Calculated properties

We ran r2SCAN meta-GGA on Rh5 Ta1 Ti4 (No. 123) and found that its per-atom electron population of the occupied Ti(3d) states is 2.7, its occupied Ti 3d band center relative to the Fermi level is -2.68 eV, its per-atom electron population of the occupied Ta(5d) states is 3.9, its occupied Ta 5d band center relative to the Fermi level is -2.57 eV, its per-atom electron population of the occupied Rh(4d) states is 8.3 and its occupied Rh 4d band center relative to the Fermi level is -3.45 eV.

When Cl6 Cs2 Li1 Np1 (No. 225) is calculated with r2SCAN+U, the per-atom electron population of the occupied Cs(5p) states is 6.0, the Cs 5p-band center vs. VBM (occupied states) is -8.09 eV, the per-atom electron population of the occupied Np(6d) states is 1.7, the per-atom electron population of the occupied Np(5f) states is 4.2, the Np 5f-band center vs. VBM (occupied states) is -0.32 eV and the per-atom electron population of the occupied Cl(3p) states is 5.6.

We ran r2SCAN+rVV10 on Bi2 Sn2 Y5 (No. 64) and found that its per-atom electron population of the occupied Y(4d) states is 2.0, its occupied Y 4d band center relative to the Fermi level is -2.21 eV, its per-atom electron population of the occupied Sn(5s) states is 1.3, its occupied Sn 5s band center relative to the Fermi level is -7.76 eV, its per-atom electron population of the occupied Sn(5p) states is 3.1 and its occupied Sn 5p band center relative to the Fermi level is -2.40 eV.

When Mg4 Ni1 Pd3 (No. 166) is calculated with r2SCAN meta-GGA, the per-atom electron population of the occupied Ni(3d) states is 9.1, the occupied Ni 3d band center relative to the Fermi level is -1.45 eV, the per-atom electron population of the occupied Pd(4d) states is 9.7 and the occupied Pd 4d band center relative to the Fermi level is -3.35 eV.

When Mg7Pd2Zn (P3m1) is calculated with r2SCAN meta-GGA, the per-atom electron population of the occupied Pd(4d) states is 9.7, the occupied Pd 4d band center relative to the Fermi level is -3.22 eV, the per-atom electron population of the occupied Zn(3d) states is 10 and the occupied Zn 3d band center relative to the Fermi level is -7.55 eV.

We ran r2SCAN meta-GGA on Ag1 Ca2 Si1 (No. 225) and found that its per-atom electron population of the occupied Ag(4d) states is 9.9, its occupied Ag 4d band center relative to the Fermi level is -4.87 eV, its per-atom electron population of the occupied Si(3p) states is 4.1 and its occupied Si 3p band center relative to the Fermi level is -1.45 eV.

We ran r2SCAN meta-GGA on As1 Pd12 Zn3 (No. 123) and found that its per-atom electron population of the occupied As(4p) states is 3.2 and its occupied As 4p band center relative to the Fermi level is -4.91 eV.

When ordered CeIr₂Ge₀.₅Si₁.₅ (No. 115) is calculated with r2SCAN meta-GGA, the per-atom electron population of the occupied Ce(5d) states is 2.4, the occupied Ce 5d band center relative to the Fermi level is -3.00 eV, the per-atom electron population of the occupied Ce(4f) states is 1.1, the occupied Ce 4f band center relative to the Fermi level is -0.62 eV, the per-atom electron population of the occupied Ir(5d) states is 8.0 and the occupied Ir 5d band center relative to the Fermi level is -3.40 eV.

When Ni9 Rh1 Ti2 (No. 123) is calculated with r2SCAN meta-GGA, the per-atom electron population of the occupied Ti(3d) states is 3.0, the occupied Ti 3d band center relative to the Fermi level is -2.92 eV, the per-atom electron population of the occupied Ni(3d) states is 8.8, the occupied Ni 3d band center relative to the Fermi level is -2.25 eV, the per-atom electron population of the occupied Rh(4d) states is 8.4 and the occupied Rh 4d band center relative to the Fermi level is -3.14 eV.

When Er1 Ge6 Mn6 (No. 191) is calculated with r2SCAN meta-GGA, the per-atom electron population of the occupied Er(5d) states is 2.5, the occupied Er 5d band center relative to the Fermi level is -3.20 eV, the per-atom electron population of the occupied Mn(3d) states is 5.9, the occupied Mn 3d band center relative to the Fermi level is -2.08 eV, the per-atom electron population of the occupied Ge(4s) states is 1.4 and the occupied Ge 4s band center relative to the Fermi level is -8.98 eV.

We ran r2SCAN+U on Ba2NpCmO6 (C2/m) and found that its number of electrons in occupied 6d states per curium atom is 1.2, its center of gravity of occupied Cm 6d states relative to the valence band edge E_v is -3.61 eV, its number of electrons in occupied 5f states per curium atom is 7.1, its center of gravity of occupied Cm 5f states relative to the valence band edge E_v is -1.42 eV, its per-atom electron population of the occupied O(2p) states is 4.8 and its O 2p-band center vs. VBM (occupied states) is -3.09 eV.

When Co1 Fe2 (No. 12) is calculated with r2SCAN meta-GGA, the per-atom electron population of the occupied Fe(3d) states is 6.7, the occupied Fe 3d band center relative to the Fermi level is -2.74 eV, the per-atom electron population of the occupied Co(3d) states is 7.7 and the occupied Co 3d band center relative to the Fermi level is -2.87 eV.

When C₁₀H₈BiCl₃N₂ (No. 2) is calculated with r2SCAN+rVV10, the per-atom electron population of the occupied N(2p) states is 3.6, the N 2p-band center vs. VBM (occupied states) is -4.46 eV, the per-atom electron population of the occupied H(1s) states is 0.7, the H 1s-band center vs. VBM (occupied states) is -5.83 eV, the per-atom electron population of the occupied Bi(6s) states is 2.0 and the Bi 6s-band center vs. VBM (occupied states) is -8.62 eV.

We ran r2SCAN meta-GGA on La1 Sn2 (No. 65) and found that its per-atom electron population of the occupied La(5d) states is 2.3, its occupied La 5d band center relative to the Fermi level is -2.01 eV, its per-atom electron population of the occupied La(4f) states is 0.1, its occupied La 4f band center relative to the Fermi level is -1.21 eV, its per-atom electron population of the occupied Sn(5s) states is 1.4 and its occupied Sn 5s band center relative to the Fermi level is -6.91 eV.

We ran r2SCAN+U on CoCmO₃ (No. 167) and found that its per-atom electron population of the occupied Co(3d) states is 7.1, its Co 3d-band center vs. VBM (occupied states) is -3.01 eV, its number of electrons in occupied 6d states per curium atom is 1.2, its center of gravity of occupied Cm 6d states relative to the valence band edge E_v is -3.39 eV, its number of electrons in occupied 5f states per curium atom is 7.1 and its center of gravity of occupied Cm 5f states relative to the valence band edge E_v is -0.90 eV.

When C₁₄H₁₆ClNO₂ (No. 4) is calculated with r2SCAN+rVV10, the per-atom electron population of the occupied C(2p) states is 2.8, the C 2p-band center vs. VBM (occupied states) is -4.51 eV, the per-atom electron population of the occupied H(1s) states is 0.7, the H 1s-band center vs. VBM (occupied states) is -4.81 eV, the per-atom electron population of the occupied O(2p) states is 4.5 and the O 2p-band center vs. VBM (occupied states) is -2.92 eV.